Computed values

We ran r2SCAN on a (112̄0)-oriented rhombohedral ZrTa₂WC₄ surface in R3m (7.9 Å thick film) and found that its γ_surf is 3.17 J m-2.
When a (112̄0)-oriented trigonal CsRbPtC₂ surface in P3m1 (5.5 Å thick film) is calculated with PBEsol, the γ_surf is 0.20 J m-2.
We ran HSE06 on a (010)-oriented orthorhombic ZrNb₂C₃ surface in Immm (6.8 Å thick film) (remark: doubtful: it includes the strain energy of another functional's geometry) and found that its γ_surf is 1.56 J m-2.
When a (101)-oriented tetragonal MnAl surface in P4/mmm (6.4 Å thick film) is calculated with PBEsol, the γ_surf is 2.03 J m-2.
When a (100)-oriented tetragonal LuCo₂Ge₂ surface in I4/mmm (7.7 Å thick film) is calculated with r2SCAN+rVV10, the γ_surf is 2.28 J m-2.
We ran r2SCAN+D3(BJ)-ATM on a (100)-oriented tetragonal SrRuZnP surface in P4/nmm (11.8 Å thick film) and found that its γ_surf is 0.92 J m-2.
We ran r2SCAN on a (100)-oriented tetragonal Hf₂WSi₂ surface in P4/mbm (9.9 Å thick film) and found that its γ_surf is 2.75 J m-2.
When the (110) surface of Mg2ScPd in F-43m (4.7 Å film) is calculated with HSE06 (remark: doubtful: it includes the strain energy of another functional's geometry), the γ_surf is 0.96 J m-2.
When a (100)-oriented tetragonal In₃Sn surface in I4/mmm (7.0 Å thick film) is calculated with HSE06 (remark: doubtful: it includes the strain energy of another functional's geometry), the γ_surf is 0.38 J m-2.
When the (100) surface of KP in P212121 (9.0 Å film) is calculated with PBEsol, the γ_surf is 0.42 J m-2.
When the (101) surface of Zr2N in I41/amd (8.1 Å film) is calculated with vdW-DF (remark: doubtful: it includes the strain energy of another functional's geometry), the γ_surf is 2.14 J m-2.
We ran r2SCAN+rVV10 on a (100)-oriented orthorhombic AlAsO₄ surface in Cmmm (9.0 Å thick film) and found that its γ_surf is 2.88 J m-2.
When a (110)-oriented cubic HfAgCuIn surface in F4̄3m (6.9 Å thick film) is calculated with optB88-vdW (remark: doubtful: it includes the strain energy of another functional's geometry), the γ_surf is 1.31 J m-2.
When a (010)-oriented orthorhombic SrLa₇ surface in Immm (11.4 Å thick film) is calculated with HSE06 (remark: doubtful: it includes the strain energy of another functional's geometry), the γ_surf is 0.73 J m-2.
We ran LDA on the (001) surface of YCu4 in I4/mmm (8.9 Å film) (remark: doubtful: it includes the strain energy of another functional's geometry) and found that its γ_surf is 1.40 J m-2.
When the (110) surface of VTc in Pm-3m (8.5 Å film) is calculated with MACE-MPA-0 (machine-learned potential), the γ_surf is 2.73 J m-2.
We ran r2SCAN+rVV10 on the (110) surface of AgIn5 in P4/mmm (9.2 Å film) and found that its γ_surf is 0.61 J m-2.
We ran WC on a (010)-oriented monoclinic Sr₂Bi₂O₂Te₃ surface in C2/m (6.4 Å thick film) (remark: doubtful: it includes the strain energy of another functional's geometry) and found that its γ_surf is 0.72 J m-2.
We ran EAM (force field) on a (100)-oriented orthorhombic AuAg₂ surface in Immm (7.1 Å thick film) and found that its γ_surf is 1.14 J m-2.
When a (110)-oriented tetragonal NbVFe₂ surface in P4/mmm (7.9 Å thick film) is calculated with LDA (remark: doubtful: it includes the strain energy of another functional's geometry), the γ_surf is 3.30 J m-2.
When a (112̄0)-oriented rhombohedral SnGe₄S₃Te₂ surface in R3m (8.1 Å thick film) is calculated with PET-OMAD-S (machine-learned potential), the γ_surf is 0.23 J m-2.
When a (112̄0)-oriented hexagonal LaRhP surface in P6₃/mmc (4.1 Å thick film) is calculated with r2SCAN, the γ_surf is 1.39 J m-2.
When a (112̄0)-oriented hexagonal LiBa₂AgP₂ surface in P6̄m2 (11.1 Å thick film) is calculated with PBEsol, the γ_surf is 0.83 J m-2.
We ran HSE06 on a (100)-oriented tetragonal Ti₂TaGe₂ surface in P4/mbm (13.5 Å thick film) (remark: doubtful: it includes the strain energy of another functional's geometry) and found that its γ_surf is 2.61 J m-2.